Simulation summary

| formula | symmetry | theory | volume [Å³ per atom] |
|---|---|---|---|
| Pb2Mg4I11Br | Pm | PET-OMat-S+D3(BJ) (machine-learned potential) | 35 |
| orthorhombic ordered In0.5Ga0.5P0.75As0.25 | Pmm2, no. 25 | DFT (PBE) | 24 |